| Compound | Symmetry | Case | Theory | Remark | Result |
|---|---|---|---|---|---|
| In6AlP2As5 | P1 | neutral In vacancy (site 6 of 6), 28-atom cell | DFT (PBE) | doubtful | total magnetic moment per cell 0.451 μB; maximum atom-resolved spin moment 0.100 μB |
| NaTl-type LiZn | Fd-3m | (111) surface, 17.8 Å film | PET-OMat-S (machine-learned potential) | - | surface energy σ 0.65 J/m^2 |
| BiIn₂SbTe₆ | - | neutral indium antisite on the tellurium site (InTe) (next to 2 Bi and 1 In) in a sheet, 20-atom supercell | PBEsol+D3(BJ) | doubtful | work function 4.23 eV |
| rubidium potassium copper oxide (RbKCu₂O₄) | Amm2 | (010) face, 4.7-Å-thick slab | PW91 | - | ionization potential 3.00 eV |
| titanium molybdenum phosphide (TiMoP₂) | Imm2 | (010) face, 8.3-Å-thick slab | DFT (PBE) | - | avg. NN distance r_NN 2.422 angstrom; separation of the film's two opposite outermost atomic planes 6.713 angstrom; min. internuclear distance 2.353 angstrom |
| strontium scandium silicide (SrScSi₄) | I4̄m2 | - | r²SCAN+rVV10 | - | density of states within about 0.2 eV of the Fermi energy 0.339 states/eV per atom |
| Sn₂Ge₂Te₃Se | Cm | - | r2SCAN meta-GGA | - | crystallographic density D_x 5.967 g/cm³; avg. NN distance r_NN 2.849 angstrom; cell parameter a 15.13 angstrom; unit-cell edge length b 4.269 angstrom; lattice parameter c 7.373 angstrom; lattice angle β of the conventional cell 99.14 degrees |
| lead cadmium telluride (PbCdTe₂) | R3̄m | (112̄0) face, 6.7-Å-thick slab | DFT (PBE) | - | surface energy σ 0.33 J/m^2 |